First-principles data

[B2GP-PLYP-D3(BJ)//ωB97X-D3(BJ)] gaseous CoCp(C2H4)2, name: (cyclopentadienyl)bis(ethylene)cobalt (remark: not checked against measurements; the double hybrid and the other functionals disagree; spin-contaminated): adiabatic ionization energy = 7.62 eV